[HSE] MgSb2O6 [P-31m, No. 162] (remark: without LO-TO splitting): highest zone-center phonon frequency = 683 cm⁻¹
[rVV10] GeIn4STe6 [P-3m1, No. 164], on the lattice of GeSc4STe6 (remark: without LO-TO splitting): highest zone-center phonon frequency = 180 cm⁻¹
[PET-OMAD-S (machine-learned potential)] SrSnS2 [Cm, No. 8] (remark: without LO-TO splitting): highest zone-center phonon frequency = 218 cm⁻¹
[rVV10] NbSnS2Se2 [P-6m2, No. 187], at 1.5 GPa (remark: without LO-TO splitting): highest zone-center phonon frequency = 350 cm⁻¹
[r2SCAN+rVV10] Hf2SnPtSe8 [P3m1, No. 156], on the lattice of Hf2SnPtS8 (remark: without LO-TO splitting): highest zone-center phonon frequency = 286 cm⁻¹
[PET-OMat-S (machine-learned potential)] LiAlI4 [I-4] (remark: without LO-TO splitting): highest zone-center phonon frequency = 326 cm⁻¹
[r²SCAN] alpha-SnS [Pnma, No. 62], at 3 GPa (remark: without LO-TO splitting): highest zone-center phonon frequency = 297 cm⁻¹
[SevenNet-l3i5 (machine-learned potential)] L12 CrNi3 [Pm-3m, No. 221], -2% uniaxial strain along [001] (remark: without LO-TO splitting): highest zone-center phonon frequency = 289 cm⁻¹